Hf3VO8 (space group R-3m) by PET-OMat-S (machine-learned potential) → lowest optical phonon frequency at Γ (imaginary shown as negative) 81.14 cm^-1
tetragonal Nb2MoGa2 (space group P4/mbm) by PET-OMAD-S (machine-learned potential) → lowest optical phonon frequency at Γ (imaginary shown as negative) 79.06 cm^-1
monoclinic CuV2Se4 (space group C2/m) by MACE-MPA-0 (machine-learned potential) → lowest optical phonon frequency at Γ (imaginary shown as negative) 52.87 cm^-1
tetragonal La2Ru2PbSi (space group P4mm) by PET-OMat-S (machine-learned potential) → lowest optical phonon frequency at Γ (imaginary shown as negative) 72.30 cm^-1
tetragonal WPt6Ga (space group P4/mmm) by GGA-PBEsol → lowest optical phonon frequency at Γ (imaginary shown as negative) 75.68 cm^-1
Na2LiCoH6 (space group P-3m1) by DFT-LDA → lowest optical phonon frequency at Γ (imaginary shown as negative) 149.7 cm^-1
rhombohedral CaGaSbS (space group R3m) by PET-OMat-S (machine-learned potential) → lowest optical phonon frequency at Γ (imaginary shown as negative) 50.00 cm^-1
orthorhombic Hf3CdC (space group Cmcm) by PET-OMat-S (machine-learned potential) → lowest optical phonon frequency at Γ (imaginary shown as negative) 70.71 cm^-1
trigonal Cu2ZnO3 (space group P-3m1) by MACE-MPA-0 (machine-learned potential) → lowest optical phonon frequency at Γ (imaginary shown as negative) -155.7 cm^-1
In4AlP5 (space group I-4m2) by PET-OMat-S (machine-learned potential) → lowest optical phonon frequency at Γ (imaginary shown as negative) 54.65 cm^-1
rhombohedral Ni3GaVSe8 (space group R3m) by PET-OMat-S (machine-learned potential) → lowest optical phonon frequency at Γ (imaginary shown as negative) 72.00 cm^-1
rhombohedral Pb2GeSi (space group R3m) by PET-MAD-S 1.6 (machine-learned potential) → lowest optical phonon frequency at Γ (imaginary shown as negative) 21.31 cm^-1
trigonal Cu2SrSe2 (space group P-3m1) by MACE-MPA-0+D3(BJ) (machine-learned potential) → lowest optical phonon frequency at Γ (imaginary shown as negative) 49.26 cm^-1
rutile-type PdF2 by GGA-PBEsol (remark: doubtful) → lowest optical phonon frequency at Γ (imaginary shown as negative) 63.11 cm^-1
orthorhombic TiNbMo5 (space group Fmm2) by MACE-MPA-0 (machine-learned potential) → lowest optical phonon frequency at Γ (imaginary shown as negative) 55.81 cm^-1
Sn4CSi3 (space group Amm2) by MACE-MPA-0 (machine-learned potential) → lowest optical phonon frequency at Γ (imaginary shown as negative) 58.60 cm^-1